{"formula": "LaNi2Si2", "sg": "I4/mmm", "xc": "PET-OMAD-S (machine-learned potential)", "volume [Å³/atom]": 15.8}
{"formula": "WMoIrPt", "sg": "Pmm2", "xc": "PET-OMat-S (machine-learned potential)", "formation energy [eV/atom]": -0.31}